the second intermediate in the aqueous cleavage of the Ge-Ge bond of Ge(GeH3)(OH)2-GeH3 (a cluster model of germanium) by HF with HCl, 3 further explicit waters, etchant at 1 mol/L, its parts already together, associative path; at this point: with the bond broken and a new group on the center | ωB97M-V/SMD//B3LYP-D4 | IAO partial charge of the central Ge: 1.39 e | leaving-germanium IAO charge: -0.30 e | Wiberg bond index of the newly formed Ge–F bond: 0.62
clean Mo(110) surface, reaction MoCl5 → MoCl4* + Cl* at a full inhibitor layer of N,N-dimethylaniline (bound by PhNMe2 → C8H10N* + ½ H2; 2.0 per nm²), 1.54 nm² cell, gas at 10 Pa | transition-state theory on rev-vdW-DF2//r2SCAN+rVV10 (remark: not checked against measurements; with estimated vibrations) | lg(r_f / s⁻¹) per site, reverse reaction excluded, T = 400 °C: 4.1
gas-phase reaction e + OsI2 → OsI + I⁺ + 2e | r2SCAN-D4//ωB97X-D3(BJ) (remark: not checked against measurements; includes a large, rough spin-orbit shift; an electronic state is unsure) | E_th (thermochemical, 0 K): 13.38 eV
amorphous oxide with a metal composition of In:Ga:Zn = 10:1:1, In atom (bonded to 5 O at 2.06 to 2.18 Å), defect-free, quenched sample 1 | r2SCAN with semicore states (remark: such values missed their lab check, which had only other elements; a learned potential made the glass) | ¹¹⁵In NQCC (C_Q): 235 MHz
isolated Si⁰–Sb⁰ atom pair, lowest electronic state found, spin-unrestricted | scalar-relativistic r2SCAN | expectation value of S² at a separation of 2.2 Å: 0.76
CH3CH* → CH2CH* + H* on the N-terminated ε-TaN(10-11) surface | r2SCAN+rVV10//rev-vdW-DF2 (remark: not checked against measurements) | ΔE of reaction with adsorbates at infinite separation: -0.83 eV
bare W(110), reaction [C4H10O3P]H* + Hf(NEtMe)4 → [C4H10O3P]Hf(NEtMe)3* + HNEtMe (Hf(NEtMe)4 = tetrakis(ethylmethylamido)hafnium) at a full inhibitor layer of butylphosphonic acid (bound by BuPO3H2 → PC4H10O3* + ½ H2; 5.4 per nm²), 1.48 nm² cell | r2SCAN+rVV10 (remark: not checked against measurements; from a constrained structure, not a true saddle) | transition-state energy relative to the separated reactants: 5.22 eV | E_TS − E_IS, with the adsorbed state as initial state (IS): 5.94 eV
an isolated pair of neutral N and Ne atoms, lowest electronic state found, head-on collision, by centre-of-mass energy | scalar-relativistic ωB97M-V (remark: not checked against measurements) | r_min at 1000 eV: 0.2641 Å | r_min at 3000 eV: 0.1447 Å
SiGe (F-43m) with a substitutional aluminum concentration of 1.5×10²¹ cm⁻³ (6.25% of the germanium sublattice), ordered alloy, periodic array of neutral dopants, at the undoped r2SCAN lattice, no spin-orbit coupling | LAK on r2SCAN geometries (remark: the same calculation in HSE06 missed its lab check) | rigid-band m*_opt of the dopant-free host at matched hole concentration: 0.363 m₀ | unscreened plasma frequency ħω_p (rigid-band model of the undoped host, same hole density): 2.36 eV
low-density non-crystalline InGaZnO4 (mass density 5.53 g/cm³), O atom (bonded to 2 In and 2 Zn at 1.92 to 2.21 Å), defect-free, quenched sample 7 | r2SCAN with semicore states (remark: such values missed their lab check; a learned potential made the glass) | ¹⁷O quadrupole coupling C_Q (eQV_zz/h): -1.05 MHz
the aqueous cleavage of the Ge-O bond of Ge(OH)F2-OGe(OH)3 (a cluster model of GeO2) by H3PO4, 3 further explicit waters, etchant at 1 mol/L, associative path | ωB97M-V/SMD//B3LYP-D4 (remark: this method missed its lab check) | contribution of the gas-phase electronic energy to Δ‡G at T = 25 °C: -30.8 kJ mol⁻¹ | solvation contribution to the Gibbs free energy of activation (implicit solvent, 25 °C): 70.1 kJ mol⁻¹ | ΔZPE term of the free-energy barrier ΔG‡ at 25 °C: -3.1 kJ mol⁻¹ | thermal enthalpy part of the Gibbs energy barrier at 25 °C: -2.4 kJ mol⁻¹ | ΔG‡ − ΔH‡ at 25 °C (entropic term, −TΔS‡): 3.6 kJ mol⁻¹
Rh growth on Rh(111) by thermal ALD, half-cycle A: Rh(acac)(CO)2, half-cycle B: Al(CH3)3, doses: 10 Pa for 2 s then 100 Pa for 10 s, with 5 s purges, acac: acetylacetonate | a mean-field microkinetic model on RPBE//rev-vdW-DF2 (worse than guessing on published processes) (remark: this model missed its lab check; the model has no sink for the precursor's carbon, so any that stays limits growth; saturation is unsure, as dense layers rebuild the surface; no growth of Rh, with solid RhAl favoured; that may be false, as this functional puts deposition too far uphill) | net areal density of Rh atoms added per cycle at 300 °C: 0.00 atoms/nm²